Calculated properties

adsorbate-free Co(0001), reaction Ru(dmbd)(CO)3 → Ru(dmbd)(CO)2* + CO* (dissociative adsorption; dmbd = 2,3-dimethylbutadiene), 0.84 nm² surface cell | rev-vdW-DF2//r²SCAN+rVV10 (remark: not checked against measurements) | E_ads of the unreacted molecule (negative = bound): -2.56 eV | E_rxn (product vs. separated reactants): -3.04 eV | reaction energy ΔE, separated reactants → product, at the most favorable site found: -3.11 eV
SiHCl3 on the Ni/Si-terminated (111) surface of NiSi | rev-vdW-DF2 | ΔZPE_ads: 0.01 eV | total net Bader charge summed over the adsorbate atoms: -0.05 e | ΔΦ upon adsorption (1 adsorbate per 1.16 nm²): -0.03 eV | highest harmonic wavenumber of the adsorbate: 2210 cm^-1
non-crystalline InGaZnO4 formed by cooling at 3 kelvin per picosecond, Ga atom (bonded to 5 O at 1.89 to 2.14 Å), no defects, quench #1 | DFT-r2SCAN (remark: such values missed their lab check; a learned potential made the glass) | ⁷¹Ga quadrupolar coupling constant C_Q: 10.2 MHz | quadrupolar asymmetry parameter ηQ: 0.29
Sn cluster with 4 atoms on Ru(0001), lowest total energy among the structures sampled, no cluster-surface reaction | DFT-PBEsol (remark: the same calculation in r2SCAN+rVV10 missed its lab check; the program warned about an electronic state) | binding energy per atom relative to free atoms (positive = bound): 4.97 eV
aqueous cleavage of the B-O bond of [B(OH)3-OSiH3]⁻ (a cluster model of borosilicate glass) by F⁻, reactants plus 3 explicit H2O, etchant conc. 1 M, dissociative mechanism | LC-ωPBE-D3(BJ)/SMD//B3LYP-D4 (remark: this method missed its lab check; the change with temperature is unreliable; continuum solvation is poor at so high a charge) | base-10 logarithm of the per-bond Eyring rate in s⁻¹ at 80 °C and an etchant concentration of 1 mol L⁻¹: 0.4
Si (Fd-3m), ordered alloy with magnesium at a site fraction x = 1/16 on the silicon sublattice, cell formula Si15Mg, SG F-43m, charge 0, shear plane (111), shear direction [11-2], other σij = 0 | DFT-r2SCAN | volume strain εV under 42% applied shear strain: -7.6 %
hydroxylated m-HfO2(-111) slab with 2.3 singly coordinated and 2.3 bridge-bonded OH groups per nm² of surface, N atom (in C4H13HfN2O; bonded to 2 C and Hf, and to Hf of the surface; one of 2 alike) of the adsorbed product of the step O-Hf(NMe2)3* + H2O → O-Hf(NMe2)2(OH)* + HNMe2 (earlier: Hf(NMe2)4 binds at O-H and loses NMe2 as HNMe2), surface concentration Γ = 0.76 nm⁻² | PBEsol ΔSCF on r²SCAN+rVV10 geometries (remark: its lab check passed, but had no case like this; the product may have lower forms) | N 1s binding energy (referenced to the vacuum level of the adsorbate-free surface, calibrated to one measured line): 403.31 eV
freestanding MoSi2N4 monolayer with one inner N atom replaced by Si | dielectric-dependent range-separated hybrid r²SCAN (remark: the same atoms are lower as another defect; such values missed their lab check) | acceptor level (0/-) above Ev: 0.97 eV | acceptor level (0/-) below Ec: 1.88 eV | absolute (0/-1) transition level (vacuum level = 0): -5.05 eV